Within r2SCAN, W substituting for Rh at the Σ3 (112)[1-10] symmetric tilt grain boundary in CsCl-type RhAl (substituting on the most open Rh site, one solute atom per 0.87 nm²) (remark: not checked against measurements) is found to have a segregation energy from a substitutional site in bulk RhAl (negative if bound) of -0.52 eV.